Computed values

compound; case; theory; remark; migration barrier [eV]; activation energy of diffusion, formation plus migration [eV]
Cu adatom on fcc Cu(100); surface reconstruction not considered; RPBE; the same calculation in r2SCAN missed its lab check; 0.50; 1.05